Within r²SCAN+rVV10, Fe3Co7 (P4/mmm) is found to have a mean atomic volume of 11.1 Å³/atom.
Within DFT (r2SCAN), K2Pb2O3 (I2_13, cubic) is found to have a lattice thermal conductivity κa at room temperature from r2SCAN BTE calculations of 1.12 W/(m K), a lattice thermal conductivity along the b axis at room temperature (BTE, r2SCAN) of 1.12 W/(m K), a κL along c at room temperature (r2SCAN-BTE) of 1.12 W/(m K), a r2SCAN BTE mean free path Λ50 at 50% thermal conductivity accumulation at room temperature of 26.6 nm, a direction-averaged phonon thermal conductivity of the isotopically pure crystal at room temperature from the Boltzmann transport equation with r2SCAN of 1.12 W/(m K) and a four-phonon contribution to the total scattering rate of heat-carrying phonons at room temperature (BTE, r2SCAN) of 9.9 %.